- TiSi₂ [Fddd], Si excess of 0.2 at.%, cell axes labeled in order of increasing length: r2SCAN + dilute-defect thermodynamics (remark: this method missed its lab check on diffusion in compounds; a lower path may exist) effective E_a of diffusion by the divacancy mechanism at 300 °C, c direction, sum of formation and migration energies 5.05 eV
- Al5Mo [R-3c], 0.2 at.% excess Al: PBEsol + dilute-defect thermodynamics (remark: the same calculation in r2SCAN missed its lab check on diffusion in compounds; a lower path may exist) effective activation energy for divacancy-mediated diffusion in the basal plane at 300 °C (formation + migration) 5.02 eV, effective activation energy for Mo interstitial-mediated diffusion in the basal plane at 300 °C (formation + migration) 7.68 eV